Task: estimate the DD-RSH-CAM result for interstitial Ta in zinc-blende InAs (space group F-43m).
Answer: nearest-neighbor Ta-As distance (charge state +4) 2.52 Å and nearest-neighbor Ta-As distance (charge state +3) 2.49 Å

Task: estimate the r2SCAN+rVV10 result for a Ta_i center in Al1 As4 In3 (space group No. 215) (an ordered alloy) (remark: this charge state isn't settled).
Answer: nearest-neighbor Ta-As distance (charge state +2) 2.59 Å